Task: estimate the mTASK result for a selenium-on-oxygen substitution (next to 2 Mo) in La₂Mo₂O₇ (I4₁/amd) (substitution level 1/28).
Answer: DOS near EF (about ±0.4 eV) 0.204 states/eV per atom, spin polarisation of the electronic states near the Fermi level 100 %, total spin magnetic moment of the cell 16 μ_B and maximum spin magnetic moment on a single atom 2.066 μ_B

Task: estimate the rVV10 result for SrCaI₄ (P2/m).
Answer: atomic volume 42.4 Å^3/atom